Relaxed structures from a DFT study of C on As's site next to a vacancy of As in GaAs (F-43m)

They can include metastable forms, forms that only their symmetry keeps from distorting, and reference structures, such as a clean host or a free molecule. Many lattices were held, and may come from another functional. Learned potentials proposed many of the starting structures, and made any amorphous part.

A supercell with the defect (106 As, 1 C and 108 Ga atoms, charge +1, net moment 1 μB), relaxed in HSE06:
215
Lattice="0 0 -17.0037 17.0042 0 0 0 -17.0043 0" pbc="T T T"
Ga 14.156 -14.156 -16.993
Ga 2.825 -14.147 -16.995
Ga 0.002 -11.324 -16.999
Ga 2.842 -8.495 -16.986
Ga 8.471 -8.472 -17
Ga 3.328 -3.328 -16.992
Ga 8.495 -2.843 -16.986
Ga 14.147 -2.825 -16.995
Ga 11.324 -0.002 -16.999
As 1.479 -4.249 -15.659
As 4.249 -1.479 -15.659
As 1.428 -15.612 -15.615
As 7.084 -15.597 -15.587
As 12.752 -15.591 -15.589
As 4.255 -12.751 -15.583
As 9.918 -12.756 -15.588
As 15.591 -12.753 -15.589
As 1.422 -9.919 -15.583
As 7.083 -9.917 -15.587
As 12.755 -9.918 -15.588
As 9.917 -7.083 -15.587
As 15.597 -7.084 -15.586
As 4.281 -7.036 -15.649
As 7.035 -4.281 -15.649
As 12.751 -4.255 -15.583
As 9.919 -1.423 -15.583
As 15.612 -1.428 -15.615
Ga -0.001 -14.18 -14.177
Ga 5.667 -14.18 -14.172
Ga 11.335 -14.171 -14.167
Ga 2.839 -11.332 -14.164
Ga 8.5 -11.336 -14.169
Ga 14.171 -11.335 -14.166
Ga 0.006 -8.507 -14.167
Ga 5.669 -8.471 -14.2
Ga 11.336 -8.5 -14.169
Ga 2.856 -5.694 -14.183
Ga 8.47 -5.67 -14.2
Ga 14.18 -5.667 -14.172
Ga 5.694 -2.856 -14.183
Ga 0.053 -2.826 -14.205
Ga 11.331 -2.84 -14.164
Ga 2.825 -0.053 -14.206
Ga 8.506 -0.006 -14.168
Ga 14.18 0.001 -14.177
As 4.244 -15.621 -12.785
As 9.919 -15.59 -12.751
As 15.593 -15.593 -12.755
As 1.423 -12.761 -12.759
As 7.082 -12.758 -12.754
As 12.754 -12.754 -12.753
As 4.259 -9.901 -12.767
As 9.919 -9.92 -12.753
As 15.59 -9.919 -12.751
As 1.423 -7.085 -12.758
As 7.084 -7.084 -12.754
As 12.758 -7.082 -12.754
As 4.257 -4.257 -12.764
As 9.9 -4.259 -12.768
As 15.62 -4.244 -12.785
As 1.429 -1.429 -12.75
As 7.084 -1.424 -12.759
As 12.761 -1.423 -12.759
Ga 2.84 -14.186 -11.349
Ga 8.499 -14.174 -11.332
Ga 14.171 -14.171 -11.337
Ga 0.006 -11.338 -11.335
Ga 5.668 -11.332 -11.341
Ga 11.336 -11.336 -11.335
Ga 2.843 -8.498 -11.336
Ga 8.502 -8.502 -11.335
Ga 14.174 -8.5 -11.332
Ga 0.011 -5.665 -11.344
Ga 5.67 -5.67 -11.334
Ga 11.332 -5.668 -11.341
Ga 2.848 -2.848 -11.335
Ga 8.498 -2.844 -11.336
Ga 14.185 -2.84 -11.349
Ga 0.005 -0.005 -11.336
Ga 5.665 -0.011 -11.344
Ga 11.338 -0.006 -11.335
As 1.422 -15.591 -9.92
As 7.076 -15.598 -9.921
As 12.753 -15.589 -9.92
As 4.251 -12.759 -9.918
As 9.918 -12.755 -9.919
As 15.589 -12.753 -9.92
As 1.422 -9.912 -9.917
As 7.083 -9.919 -9.917
As 12.755 -9.918 -9.919
As 4.252 -7.082 -9.913
As 9.919 -7.083 -9.917
As 15.597 -7.077 -9.921
As 1.424 -4.255 -9.918
As 7.082 -4.253 -9.913
As 12.759 -4.251 -9.918
As 4.255 -1.424 -9.918
As 9.912 -1.423 -9.917
As 15.591 -1.422 -9.92
Ga 0.004 -14.17 -8.507
Ga 5.667 -14.184 -8.492
Ga 11.334 -14.172 -8.502
Ga 2.844 -11.322 -8.495
Ga 8.502 -11.338 -8.501
Ga 14.172 -11.334 -8.502
Ga 0.008 -8.49 -8.493
Ga 5.67 -8.5 -8.494
Ga 11.338 -8.502 -8.501
Ga 2.845 -5.66 -8.489
Ga 8.5 -5.67 -8.494
Ga 14.184 -5.667 -8.492
Ga 0.003 -2.844 -8.506
Ga 5.66 -2.845 -8.489
Ga 11.322 -2.844 -8.495
Ga 2.844 -0.003 -8.506
Ga 8.489 -0.008 -8.493
Ga 14.17 -0.005 -8.507
As 4.255 -15.617 -7.056
As 9.912 -15.59 -7.086
As 15.584 -15.584 -7.088
As 7.081 -12.757 -7.083
As 12.752 -12.752 -7.086
As 1.416 -12.746 -7.088
As 4.247 -9.894 -7.059
As 9.92 -9.92 -7.085
As 15.59 -9.913 -7.086
As 1.431 -7.071 -7.064
As 7.083 -7.083 -7.078
As 12.756 -7.081 -7.084
As 4.252 -4.252 -7.056
As 15.617 -4.255 -7.056
As 9.894 -4.247 -7.059
As 1.425 -1.425 -7.094
As 7.071 -1.431 -7.064
As 12.746 -1.416 -7.088
Ga 2.849 -14.153 -5.683
Ga 8.496 -14.175 -5.665
Ga 14.166 -14.166 -5.667
Ga 0.006 -11.321 -5.668
Ga 5.671 -11.331 -5.669
Ga 11.336 -11.336 -5.666
Ga 8.503 -8.503 -5.668
Ga 14.175 -8.496 -5.666
Ga 11.33 -5.671 -5.669
Ga 2.822 -2.822 -5.655
Ga 14.153 -2.849 -5.683
Ga 0.008 -0.008 -5.704
Ga 11.321 -0.007 -5.667
Ga 2.848 -8.456 -5.616
Ga 0.041 -5.662 -5.614
Ga 5.678 -5.678 -5.637
Ga 8.456 -2.848 -5.616
Ga 5.661 -0.041 -5.613
As 1.378 -15.564 -4.265
As 12.738 -15.584 -4.258
As 15.584 -12.738 -4.258
As 7.085 -9.918 -4.251
As 9.918 -7.085 -4.251
As 15.564 -1.378 -4.265
As 7.081 -15.602 -4.237
As 4.252 -12.751 -4.247
As 9.914 -12.754 -4.249
As 1.428 -9.911 -4.246
As 12.754 -9.914 -4.249
As 15.602 -7.082 -4.237
As 4.244 -7.016 -4.176
As 12.751 -4.252 -4.247
As 7.016 -4.244 -4.176
As 9.91 -1.428 -4.246
As 1.533 -4.265 -4.144
As 4.264 -1.533 -4.144
Ga 3.013 -16.814 -3.014
Ga 16.812 -3.016 -3.016
Ga 14.132 -16.992 -2.823
Ga 5.681 -14.16 -2.838
Ga 11.318 -14.177 -2.829
Ga 16.992 -14.132 -2.823
Ga 2.846 -11.322 -2.828
Ga 8.501 -11.331 -2.833
Ga 14.177 -11.318 -2.829
Ga 0.049 -8.468 -2.826
Ga 5.675 -8.49 -2.841
Ga 11.33 -8.501 -2.833
Ga 8.489 -5.675 -2.841
Ga 14.159 -5.682 -2.838
Ga 11.322 -2.846 -2.828
Ga 8.468 -0.05 -2.826
Ga 3.097 -5.485 -2.558
Ga 5.485 -3.098 -2.558
As 4.271 -15.582 -1.369
As 9.895 -15.613 -1.421
As 15.572 -15.572 -1.442
As 7.088 -12.752 -1.409
As 1.421 -12.738 -1.416
As 12.743 -12.744 -1.423
As 4.258 -9.907 -1.414
As 9.899 -9.899 -1.411
As 15.613 -9.895 -1.421
As 12.751 -7.088 -1.409
As 1.503 -7.04 -1.429
As 7.048 -7.048 -1.419
C 4.311 -4.311 -1.401
As 9.907 -4.258 -1.414
As 15.582 -4.272 -1.369
As 7.04 -1.504 -1.429
As 12.738 -1.421 -1.416
Ga 5.519 -5.519 -0.214
Ga 16.979 -16.979 -0.03
Ga 8.502 -14.18 0.001
Ga 5.666 -11.329 -0.001
Ga 11.324 -11.324 0
Ga 14.179 -8.503 0.001
Ga 0.048 -5.716 -0.002
Ga 11.329 -5.667 -0.001
Ga 5.715 -0.049 -0.002
